{"compound": "SnTiBa2O6", "space_group": "#123", "method": "TASK", "remark": "doubtful", "mh* (harmonic average over directions) [m_e]": 1.202}
{"compound": "AlCd2CuTe4", "space_group": "#121", "method": "GAM", "compression modulus [GPa]": 33}
{"compound": "Au3AgO4", "space_group": "#1", "method": "SOGGA", "mean density of states in a window of roughly ±0.4 eV centred on EF [states/eV per atom]": 0.252}
{"compound": "FeKF6", "space_group": "#148", "method": "PBEsol", "magnetic moment [μB per atom]": 0.38}
{"compound": "GaIr7", "space_group": "#225", "method": "WC", "remark": "doubtful", "mean density of states in a window of roughly ±0.2 eV centred on EF [states/eV per atom]": 0.814}
{"compound": "SnHf3Cd4O12", "space_group": "#2", "method": "HSE06", "computed smallest direct gap [eV]": 3.751, "median ħω of optical transitions [eV]": 9.731}
{"compound": "Ti2ZrBa3O9", "space_group": "#38", "system": "+0.5% biaxial strain parallel to (001)", "method": "rigid-ion Morse (force field)", "E(ε) − E(0) [meV atom⁻¹]": 0.704, "mean in-plane stress (negative in compression) [GPa]": 1.682}
{"compound": "Mn2S3", "space_group": "#167", "system": "pressurized to 6 GPa", "method": "MACE-MPA-0 (machine-learned potential)", "V/N [Å3/atom]": 14.2}
{"compound": "AgSrTeCl", "space_group": "#129", "method": "HSE06", "heat of formation [eV atom⁻¹]": -1.52}
{"compound": "Mo3VS7Se", "space_group": "#156", "system": "in the NbMo3S7Se lattice", "method": "r²SCAN+D3(BJ)", "magnetic moment [μB per atom]": 0.08}
{"compound": "Ga4AuPt3Sr2", "space_group": "#115", "system": "-1% biaxial strain parallel to (001)", "method": "r2SCAN", "out-of-plane strain ε⊥ for the (001) orientation [%]": 1.484}
{"compound": "C6H6F8O6", "space_group": "#15", "system": "pressurized to 1 GPa", "method": "rVV10", "remark": "doubtful", "mh* (harmonic average over directions) [m_e]": 2.334}